First-principles data

monoclinic ZrO2 (space group P21/c), Hf on Zr's site next to N on O's site, charge +2, spin 1/2, on the O site with 3 Zr at a mean 2.09 Å, about C1 symmetry, nucleus: O with 1 Hf at 2.13 Å and 3 Zr at 2.14 to 2.29 Å, 2.61 Å from the atom with the most spin by HSE06 -> a_iso(¹⁷O) -3.37 MHz, axial component of the ¹⁷O hyperfine tensor, (A∥ − A_iso)/2 -2.11 MHz, CQ(¹⁷O) -0.95 MHz, EFG asymmetry parameter η 0.29, N↑ − N↓ in the atom's Voronoi cell 0.011 electrons, net p-electron spin within the atom's projector augmented-wave sphere 0.009 electrons
A-lanthanum(III) oxide, Ge substitutional on La adjacent to a Si substitutional on La, charge +1, spin 1/2, about C1 symmetry, nucleus: O with 1 Ge at 1.80 Å and 3 La at 2.51 to 2.72 Å, 1.8 Å from the atom with the most spin, mean of 2 alike by r2SCAN on HSE06 geometries (remark: this charge is never the stable one; in a test radical the isotropic part was over 25% off the all-electron value) -> a_iso(¹⁷O) -43.6 MHz, axial component of the ¹⁷O hyperfine tensor, (A∥ − A_iso)/2 -16.9 MHz
alpha-aluminium oxide, Ca substitutional on Al adjacent to a Si substitutional on Al, charge +1, spin 1/2, about C1 symmetry, nucleus: O with 3 Al at 1.86 to 1.94 Å, 1 O at 2.12 Å and 1 Ca at 2.13 Å, 2.12 Å from the atom with the most spin by r2SCAN on HSE06 geometries (remark: in a test radical the isotropic part was over 25% off the all-electron value) -> a_iso(¹⁷O) -84.6 MHz, axial component of the ¹⁷O hyperfine tensor, (A∥ − A_iso)/2 -67.3 MHz
HfSiO4 (space group I41/amd), Y on Hf's site next to interstitial H, charge -1, spin 1/2, about C1 symmetry, nucleus: O with 1 Si at 1.62 Å, 1 Hf at 2.14 Å and 1 Y at 2.25 Å, 1.99 Å from the atom with the most spin by PBEsol on HSE06 geometries (remark: this charge is never the stable one) -> a_iso(¹⁷O) -54.0 MHz, axial component of the ¹⁷O hyperfine tensor, (A∥ − A_iso)/2 -12.2 MHz, CQ(¹⁷O) -2.60 MHz, N↑ − N↓ in the atom's Voronoi cell 0.074 electrons
ferroelectric orthorhombic hafnium dioxide, Y substitutional on Hf, charge +1, spin 1, about C1 symmetry, nucleus: O with 3 Hf at 2.13 to 2.27 Å and 1 O at 2.33 Å, with the most spin by HSE06 (remark: a lower, rearranged state exists; the defect's images may have set the spin's place; the electron may be partly the host's own) -> a_iso(¹⁷O) -27.4 MHz, axial component of the ¹⁷O hyperfine tensor, (A∥ − A_iso)/2 -45.4 MHz, CQ(¹⁷O) -8.85 MHz, EFG asymmetry parameter η 0.05, N↑ − N↓ in the atom's Voronoi cell 0.581 electrons, s-orbital spin population in the atom's PAW sphere 0.011 electrons
low quartz (silicon(IV) oxide), Al substitutional on Si adjacent to Li at an interstitial site, charge +1, spin 1/2, about C1 symmetry, nucleus: O with 2 Si at 1.60 to 1.64 Å, 2.52 Å from the atom with the most spin by DD-PBE0 on HSE06 geometries (remark: HSE06, which gave the structure, may spread the hole too far) -> a_iso(¹⁷O) -15.4 MHz, axial component of the ¹⁷O hyperfine tensor, (A∥ − A_iso)/2 -10.7 MHz, CQ(¹⁷O) -5.20 MHz, N↑ − N↓ in the atom's Voronoi cell 0.054 electrons
Si2N2O (disilicon dinitride oxide) (space group Cmc21, #36), B substitutional on Si adjacent to an O-on-N antisite, charge +1, spin 1/2, about C1 symmetry, nucleus: O with 2 Si at 1.65 Å, part of the defect, 2.98 Å from the atom with the most spin by PBEsol on HSE06 geometries -> a_iso(¹⁷O) 0.28 MHz, axial component of the ¹⁷O hyperfine tensor, (A∥ − A_iso)/2 -0.34 MHz, CQ(¹⁷O) -4.51 MHz, N↑ − N↓ in the atom's Voronoi cell 0.001 electrons
HfZrO4 (space group Pc), C on O's site next to F on O's site, polar orthorhombic phase, Hf and Zr in alternate (001) planes, charge 0, spin 1/2, on the O site with 1 Hf and 2 Zr at a mean 2.11 Å and the O site with 2 Hf and 2 Zr at a mean 2.19 Å, about C1 symmetry, nucleus: O with 2 Zr at 2.13 to 2.25 Å and 2 Hf at 2.15 to 2.25 Å, 2.55 Å from the atom with the most spin by PBEsol on HSE06 geometries (remark: this charge is never the stable one) -> a_iso(¹⁷O) -24.2 MHz, axial component of the ¹⁷O hyperfine tensor, (A∥ − A_iso)/2 -10.0 MHz, CQ(¹⁷O) -1.20 MHz, N↑ − N↓ in the atom's Voronoi cell 0.067 electrons